DFT results

Task: estimate the transition-state theory on r²SCAN+rVV10 result for the reaction CCTBA → Co2(CO)5(C6H10)* + CO* (CCTBA = dicobalt hexacarbonyl tert-butylacetylene) at a full inhibitor layer of aniline (bound by aniline → C6H6N* + ½ H2; 4.5 per nm²), less one molecule per cell, on bare (100) face of TiN (lateral cell area 1.78 nm², under 10 Pa of gas) (remark: not checked against measurements; with estimated vibrations).
Answer: k_B T² d ln k/dT for the reaction from the adsorbed state at 250 °C 1.34 eV, log10 of the attempt frequency for reaction from the adsorbed state in s⁻¹ at 250 °C 12.9, log k (base 10, k in s⁻¹) for the surface reaction from the adsorbed state at 250 °C 0.0, decadic logarithm of the reverse reaction rate constant, k in s⁻¹, at 250 °C 12.4 and log₁₀ of the forward reaction rate per surface site (s⁻¹) at 250 °C, back reaction ignored -7.6

Q: What does transition-state theory on optB88-vdW//r²SCAN+rVV10 give for the reaction Cl* + aniline → NHPh* + HCl on (-111) facet of monoclinic HfO2 bearing 2.3 terminal and 6.9 bridging chlorine atoms per square nanometer (lateral cell area 1.31 nm², under 10 Pa of gas) (remark: r2SCAN+rVV10 missed its lab check on sticking probabilities; a lower path may exist; includes the strain of a crowded layer; the saddle may be that of another motion)?
A: The k_B T² d ln k/dT for the reaction from the adsorbed state at 250 °C is 1.51 eV, the log k (base 10, k in s⁻¹) for the surface reaction from the adsorbed state at 250 °C is -3.3, the decadic logarithm of the reverse reaction rate constant, k in s⁻¹, at 250 °C is 6.6 and the log10 γ (γ = reaction probability per collision) at 250 °C is -14.2.

Task: estimate the transition-state theory on optB88-vdW//r²SCAN+rVV10 result for the reaction C2H3O2* + HCl → AcOH + Cl* at a full inhibitor layer of acetic acid (bound by AcOH + OH* → C2H3O2* + H2O; 0.7 per nm²) on methylated a-SiO2 (SiOCH model) with 2.8 Si-CH3 and 1.4 OH per nm² (lateral cell area 1.45 nm², under 10 Pa of gas) (remark: r2SCAN+rVV10 missed its lab check on layers' densities and losses; a higher saddle may lie on the way; one patch of a glass that a learned potential made; the saddle covers only part of the step; the slab may have a lower form).
Answer: k_B T² d ln k/dT for the reaction from the adsorbed state at 250 °C 0.74 eV, log k (base 10, k in s⁻¹) for the surface reaction from the adsorbed state at 250 °C 3.4, decadic logarithm of the reverse reaction rate constant, k in s⁻¹, at 250 °C 4.6 and log10 γ (γ = reaction probability per collision) at 250 °C -8.0

Q: What does transition-state theory on rev-vdW-DF2//r²SCAN+rVV10 give for the reaction C4H9S* + NH3 → BuSH + NH2* at a full inhibitor layer of butanethiol (bound by BuSH → C4H9S* + ½ H2; 6.1 per nm²) on clean W(110) surface (lateral cell area 1.48 nm², under 10 Pa of gas) (remark: r2SCAN+rVV10 missed its lab check on layers' densities and losses; includes a rearrangement of the surface)?
A: The k_B T² d ln k/dT for the reaction from the adsorbed state at 250 °C is 1.17 eV and the log k (base 10, k in s⁻¹) for the surface reaction from the adsorbed state at 250 °C is 1.8.

Q: What does transition-state theory on rev-vdW-DF2//r²SCAN+rVV10 give for the reaction C8H10N* + H2O → PhNMe2 + OH* at a full inhibitor layer of N,N-dimethylaniline (bound by PhNMe2 → C8H10N* + ½ H2; 1.9 per nm²) on clean Ru(0001) surface (lateral cell area 1.57 nm², under 10 Pa of gas) (remark: r2SCAN+rVV10 missed its lab check on layers' densities and losses; a higher saddle may lie on the way)?
A: The k_B T² d ln k/dT for the reaction from the adsorbed state at 250 °C is 0.95 eV, the log k (base 10, k in s⁻¹) for the surface reaction from the adsorbed state at 250 °C is 1.2, the decadic logarithm of the reverse reaction rate constant, k in s⁻¹, at 250 °C is 3.0 and the log10 γ (γ = reaction probability per collision) at 250 °C is -10.5.